First-principles data

When Bi3LiO4At2 (space group Amm2, #38) is calculated with r²SCAN, the formation energy is -1.2 eV/atom.
We ran r²SCAN on Al3ZnSc12 (space group P4/mmm, #123) and found that its formation energy is -0.2 eV/atom.
When C14H10F4N2O4 (space group P-1, #2) is calculated with r2SCAN+rVV10, the formation energy is -0.5 eV/atom.
We ran r2SCAN+U on CoCuLiF6 (space group P42nm, #102) and found that its formation energy is -2.3 eV/atom.
We ran r²SCAN on IrCeRa2O6 (space group Fm-3m, #225) and found that its formation energy is -2.6 eV/atom.
We ran r²SCAN on Sc4GeCSb (space group Cmcm) and found that its formation energy is -0.9 eV/atom.
We ran r²SCAN on FeSi4As4 (space group P1, #1) and found that its formation energy is -0.1 eV/atom.
We ran r2SCAN+rVV10 on C6H4KN3O3S (space group P212121, #19) and found that its formation energy is -0.4 eV/atom.